Calculations on the aqueous species Ru(C3H4N2)2(OH)(H2O)3²⁺ (octahedral, doublet, ligand bound by 2 ring N, protonated at ring N ×2; ligand, in any protonation state: pyrazole) with B3LYP-D4/C-PCM with 12 explicit outer waters yield a mean bond length from Ru to the ligand's ring N of 2.032 Å, a mean bond length from Ru to hydroxide of 1.972 Å, a mean bond length from Ru to water of 2.107 Å, a number of hydrogen bonds donated to the outer waters of 6 and a number of hydrogen bonds accepted from the outer waters of 3.